Simulation summary

amorphous In-Ga-Zn oxide (In:Ga:Zn = 5:1:3), O atom (bonded to 1 In, 1 Ga and 1 Zn at 1.87 to 2.07 Å), defect-free, quenched sample 5 by r2SCAN with semicore states (remark: such values missed their lab check; a learned potential made the glass) → ¹⁷O QCC (C_Q) 5.18 MHz
Ir(CH2CHCH2)(CO)2 + SiH2Cl2 → Ir(CH2CHCH2)(SiH2Cl)Cl(CO)2 (gas phase, oxidative addition) by ωB97X-D3(BJ) (remark: the path may end in a higher isomer of the product) → change in entropy from reactants to products at 298 K and 1 bar -181.2 J/(mol K), ZPE correction to ΔH_rxn 7.3 kJ mol⁻¹
crystalline CuCl (space group F-43m), etch reaction CuCl(s) + HNMe2(g) → Cu(NMe2)(g) + HCl(g) by RPBE//r2SCAN+rVV10 (remark: only r2SCAN+rVV10 has a lab check's verdict) → ΔE_overall per atom removed 2.72 eV
Ti2AlN (space group P6_3/mmc), vacancy-mediated migration of Ag, on Al's site, paired with a vacancy of Al by DFT-r2SCAN (remark: not checked against measurements) → impurity–vacancy binding energy (positive if attractive) 0.02 eV
amorphous Si3N4 with 4.3 NH2 and 4.3 NH per nm², etch step (*N)3Si(NH2) + HF(g) + HF(g) → (*N)2SiF(NH2) + *NH + HF(g) (HF breaking the Si-N back bond, with a second HF as the proton's relay), at a site where one Si atom starts bonded to N at 1.73, N at 1.73, N at 1.79, N at 1.79 Å, 1.16 nm² cell by HSE06-D3(BJ)//r2SCAN+rVV10 (remark: not checked against measurements; a proton is already shared or passed in the adsorbed state; one patch of a glass that a learned potential made; one site of one small amorphous model; the surface is metastable, as it has a lower form) → total adsorption energy of both molecules before reaction, negative if bound -1.75 eV
Si3N4 on Si(001), N vacancy (charge +1; 1.6 Å into the amorphous Si3N4 from the interface; nearest its centre are Si at 1.4 Å, Si at 1.5 Å and N at 2.4 Å) in a stack by PBEsol on HSE06 geometries (remark: atoms' shifts narrowly missed their lab check; one small model of the interface) → initial-state Si 2p binding energy shift due to the defect, for a single atom 3.5 Å from the defect centre 0.24 eV, initial-state Si 2p binding energy shift due to the defect, for a single atom 3.7 Å from the defect centre 0.10 eV
amorphous In-Zn oxide (In:Zn = 1:3), Zn atom (bonded to 4 O at 2.01 to 2.11 Å), defect-free, quenched sample 5 by r2SCAN with semicore states (remark: such values missed their lab check; a learned potential made the glass) → electric quadrupole interaction constant C_Q(⁶⁷Zn) -12.4 MHz
O interstitial near the Si(110) interface with SiO2, 1.7 Å into the Si from interface 1, bonded to 2 Si at charge 0, bonded to 2 Si at charge -2 by DFT-HSE06 (remark: one site in one model; one charge is only metastable; its rebonding leaves an atom further out short of a bond; the defect moves or rebonds away from this site; its depth differs with its charge; this method missed its lab check; includes rebonding) → vertical CTL (-1 → 0) referenced to the Si VBM 0.17 eV, ionic relaxation energy in charge state 0 after a vertical transition from charge state -1 3.75 eV, mass-weighted structural difference between the equilibrium geometries in charge states 0 and -1 13.6 amu^½ Å
splitting of adsorbed H2 into 2 adsorbed hydrogen atoms on the iridium (111) surface carrying 1.2 cyclopentadienyl groups per square nanometer, 1.61 nm² cell by harmonic transition-state theory on r2SCAN+rVV10//rev-vdW-DF2 (remark: the same calculation in rev-vdW-DF2 missed its lab check on clean surfaces' barriers; the saddle is mainly another motion than the bond's breaking) → log₁₀ of the forward rate constant k_f (s⁻¹) at 200 °C 11.6, log₁₀ of the forward rate constant k_f (s⁻¹) at 300 °C 11.8, log₁₀ of the forward rate constant k_f (s⁻¹) at 400 °C 12.0, log10 of the backward rate constant in site⁻¹ s⁻¹ at 300 °C and unit coverages 4.4, log10(s_r) at 300 °C, with s_r the reactive sticking coefficient without blocking by the layer -0.5
oxygen vacancy near the a-La2O3/a-HfO2 interface, 0.4 Å into the amorphous La2O3 from interface 2, at a site bonded to 1 Hf + 3 La by DFT-HSE06 (remark: one site in one model; the glass itself may hold the carrier; this method missed its lab check; includes rebonding) → unrelaxed trap level (+1 → 0, initial-state geometry) above the valence band top of amorphous La2O3 4.64 eV, ionic relaxation energy in charge state 0 after a vertical transition from charge state +1 0.84 eV, unrelaxed trap level (0 → +1, initial-state geometry) above the valence band top of amorphous La2O3 2.96 eV, ionic relaxation energy in charge state +1 after a vertical transition from charge state 0 0.84 eV, mass-weighted structural difference between the equilibrium geometries in charge states +1 and 0 6.6 amu^½ Å
dissociation of adsorbed CHNCH into adsorbed CHNC and H on Pt(111) by RPBE//rev-vdW-DF2 (remark: not checked against measurements) → energy of reaction with all species adsorbed separately 0.30 eV
4H-SiC, C–Ti defect pair (C_i–Ti_Si), 4H polytype, charge +1, spin 1/2, on the quasi-cubic site of Si, about Cs symmetry, nucleus: C with 1 C at 1.29 Å, 2 Si at 1.89 Å and 1 Ti at 2.31 Å, with the most spin by DFT-HSE06 (remark: this charge is never the stable one) → ¹³C hyperfine A-tensor eigenvalue closest to zero 3.78 MHz, middle principal component of the carbon-13 HFC tensor (ordered by magnitude) 3.87 MHz, largest-magnitude principal value of the ¹³C hyperfine tensor 87.6 MHz, core contribution to A_iso(¹³C) -31.4 MHz
the reaction PH3* → PH2* + H* on Mo/Si-terminated tetragonal MoSi2(110) by RPBE//rev-vdW-DF2 (remark: not checked against measurements) → energy of reaction with all species adsorbed separately 0.24 eV
amorphous InGaO_x (In/Ga = 2/1), O atom (bonded to 3 In and 1 Ga at 2.03 to 2.18 Å), defect-free, quenched sample 6 by LAK on r2SCAN geometries (remark: such values missed their lab check; a learned potential made the glass) → ¹⁷O QCC (C_Q) 2.97 MHz
corundum (Al2O3), Re substitutional on Al (Re_Al), net spin 1 μB at charge -1 and 0 μB at charge -2 by DFT-r2SCAN (remark: such values missed their lab check) → full width at half maximum of the emission band at 0 K for hole capture at charge -2 0.69 eV
glassy Ga2O3, one N2 molecule, at one cell's lowest site, centred 0.77 Å from the nearest atom of the undisturbed glass, closest contact N to O 2.48 Å by rev-vdW-DF2 on r2SCAN+rVV10 geometries (remark: not checked against measurements; a learned potential made the glass; bonds of the glass change) → dissolution energy (referenced to the free gas, negative if favorable) 1.18 eV
O on Te's site beside O on Te's site in the same plane in free-standing monolayer 2H-MoTe2 by r2SCAN+rVV10 (remark: a lower bound, as the guest's own compounds aren't counted; not checked against measurements) → formation energy at q = 0 under molybdenum-rich conditions with O2 gas as the oxygen source -4.21 eV, formation energy at q = 0 under tellurium-rich conditions with O2 gas as the oxygen source -3.55 eV
amorphous Hf2Si2O5N2, reaction Si-N + HCl → Si-Cl + H-N of one molecule with one Si-N bond, lowest found in a search over such bonds by r2SCAN on r2SCAN+rVV10 geometries (remark: barely checked against measurements; a learned potential made the glass; probably about 0.2 eV too low, to judge by coupled cluster on molecules; the search is unsure in glasses with a metal; the molecule may have easier ways to react; the attacked bond doesn't fully break) → TS energy (relative to the isolated molecule and bare glass) 1.13 eV
gas-phase abstraction Al(N(CH3)2)3 + O → Al(CH3NCH2)(N(CH3)2)2 + OH by ωB97M-V//ωB97X-D3(BJ) → Eckart transmission coefficient for the highest-energy transition state at 100 °C 1, Eckart transmission coefficient for the highest-energy transition state at 200 °C 1, Eckart transmission coefficient for the highest-energy transition state at 300 °C 1, Eckart transmission coefficient for the highest-energy transition state at 400 °C 1
Al at the coincidence interface of Mo(110) with Ti(0001), one solute atom per 1.05 nm², matched at 15:14 surface cells, rotated by 0.4°, Ti strained by 1.4% and -0.6% by RPBE (remark: the same calculation in r2SCAN missed its lab check; an idealized interface, with no sites tried inside the Ti; the partner has distorted; a lower, rearranged form isn't counted; may depend strongly on the coverage; the host has moments that may be an artifact) → Rice-Wang embrittlement energy per solute atom, signed negative for embrittlers and positive for cohesion enhancers, solute ending up on the Ti fracture surface 0.91 eV
reaction AlH3(N(CH3)3)* → AlH3* + N(CH3)3* on Al-terminated γ-TiAl(110) precovered with 19.0 Ti per nm², 1.37 nm² cell by harmonic transition-state theory on RPBE//rev-vdW-DF2 (remark: the surface itself rearranges; the layer rearranges into a lower form than its reference; may be too fast, as any rise to the separated fragments isn't counted) → reactive sticking coefficient at 300 °C (log10) 0.0
InAl7N8 (space group Cm), Se substitutional on N (Se_N), an ordered alloy, on the 2a site with 4 Al neighbours at a mean 1.94 Å by DFT-r2SCAN → nearest-neighbor Se-Al distance (charge state +1) 2.31 angstrom, displacement of Se from the lattice site in charge state +1 0.10 angstrom
wurtzite AlN(0001) capacitor with Ru(0001) electrodes under short-circuit boundary conditions, 8 cation planes thick, hcp Ru strained to fit the film, abrupt single-domain model, with 2/3 N added for each outermost cation at its top interface, polarized away from the top interface by PBEsol on r2SCAN+rVV10 geometries (remark: the same calculation in HSE06 missed its lab check) → electron barrier height for polarization directed away from the interface 1.38 eV, electron barrier height for polarization directed toward the interface 2.65 eV, p-type Schottky barrier with polarisation pointing away from the interface 2.87 eV, hole injection barrier at the electrode to which the polarization points 1.60 eV
Ge(100)-(2×1) with 0.5 ML OH and 0.5 ML H (one of each on every dimer, OH all on one side of the row), band of the Ge-O stretch of O bonded to Ge and Hf (mixed with the Hf-O stretch of O bonded to Ge and Hf; the lower in wavenumber of 2 such; one mode per cell) at the reacting site after the step O-H* + Hf(NMe2)4 → O-Hf(NMe2)3* + HNMe2, 1.3 nm² cell by DFT-PBEsol (remark: another conformer than in r2SCAN+rVV10; the product may have lower forms) → average length of the stretching bonds 1.775 angstrom
HfZrO4 (space group Pc), N–N defect pair (N_O–N_O), an ordered alloy, in its lowest form at each charge by DFT-HSE06 (remark: the spin is unsure; its two charges lie on unlike sites or axes; not checked against measurements) → (2+/+) level relative to the valence band maximum 2.33 eV, dε(+2/+1)/dP, referenced to the VBM -14 meV/GPa, pressure coefficient of the depth of the (+2/+1) charge transition level below the conduction band edge 25 meV/GPa
vapor-phase protolysis MoO2F2 + HN(CH3)2 -> MoO2(N(CH3)2)F + HF by ωB97X-D3(BJ) → change in entropy from reactants to products at 298 K and 1 bar -20.4 J/(mol K), ZPE correction to ΔH_rxn -8.3 kJ mol⁻¹
glassy ZrSiO4, one H2 molecule, at one cell's lowest site, centred 2.55 Å from the nearest atom of the undisturbed glass, closest contact H to O 2.43 Å by rev-vdW-DF2 on r2SCAN+rVV10 geometries (remark: not checked against measurements; a learned potential made the glass) → dissolution energy (referenced to the free gas, negative if favorable) -0.04 eV
clean Rh(111), ordered monolayer of the sulfonic acid C6H6O3S (R-SO3H → RSO3* + ½ H2, R = phenyl), 4.02 molecules per nm², 2 per cell by optB88-vdW on rev-vdW-DF2 geometries (remark: not checked against measurements; noisy by about 0.05 eV) → WF of the uncoated surface 5.45 eV
reaction HfCp2Cl2* → HfCp2Cl* + Cl* on Si-terminated HfSi(210) (axes b < c < a) by harmonic transition-state theory on optB88-vdW//rev-vdW-DF2 (remark: the same calculation in rev-vdW-DF2 missed its lab check on barriers) → log₁₀ of the forward rate constant k_f (s⁻¹) at 200 °C 11.4, log₁₀ of the forward rate constant k_f (s⁻¹) at 300 °C 11.5, log₁₀ of the forward rate constant k_f (s⁻¹) at 400 °C 11.6, log10 of the backward rate constant in site⁻¹ s⁻¹ at 300 °C and unit coverages 11.8, reactive sticking coefficient at 300 °C (log10) 0.0
γ-InSe (R3m) with 2 at.% of the Se sublattice occupied by N (3.4×10^20 cm^-3), bulk layered crystal, periodic array of neutral dopants, site beside 3 In (in its layer's lower half, along z), at the undoped r2SCAN+rVV10 lattice, site symmetry 3m, no spin-orbit coupling by TASK on r2SCAN+rVV10 geometries (remark: not checked against measurements; another form is close in energy, and other methods may prefer it; its carriers are neither clearly free nor bound; the valence band edge is ill-defined) → shift of the lowest minority-spin VBM-derived level upon doping -0.242 eV, lowest E_v sublevel spectral weight (minority spin) 40 %, change in energy with doping of the next-to-lowest level split from the top of the valence band, for minority spin 0.222 eV, spectral weight of the second-lowest minority-spin level derived from the valence-band edge 57 %
non-crystalline In2O3, O atom (bonded to 3 In; 2.83 Å from the defect) at an O vacancy (charge 0; the missing O was bonded to 4 In; nearest metals In at 1.9 Å, In at 2.0 Å, In at 2.4 Å, In at 2.5 Å and In at 3.6 Å) by DFT-r2SCAN (remark: not checked against measurements; a learned potential made the glass; it may ionize in a larger cell; with the core hole its sign may differ) → initial-state chemical shift of the O 1s binding energy from its mean in the defect-free film -0.04 eV, change in the atom's initial-state O 1s binding energy on introducing the defect 0.08 eV
OH-covered a-HfO2 with 6.7 OH sites per nm², reaction O-H* + InMe3 → O-InMe2* + CH4 (first ligand exchange), 1.19 nm² cell by r2SCAN+rVV10 (remark: one patch of a glass that a learned potential made) → new In-O bond length in the product 2.18 angstrom